Calculations on monoclinic Cu5Cr2O2(PO4)4 [C2, #5] with r2SCAN+U shifted to the HSE06 gap yield an energy at which direct absorption first reaches 1 per micrometre of 2.95 eV, a theoretical blueshift of the absorption onset from the bandgap of 0.03 eV, an energy at which direct absorption first reaches 10 per micrometre of 3.02 eV, a direct contribution to the absorption coefficient at 589 nm of 0.00 per μm and a η_max of an ideal 0.5 μm thick solar cell (direct transitions only) of 5.1 %.

Calculations on tetragonal ordered Hf0.8Ti0.2Zn [P4/mmm, #123] with DFT (r2SCAN) yield a N_5d(EF) of Hf in states/(eV·Hf atom) of 0.38, a N_3d(EF) of Ti in states/(eV·Ti atom) of 0.45 and a N_3d(EF) of Zn in states/(eV·Zn atom) of 0.007.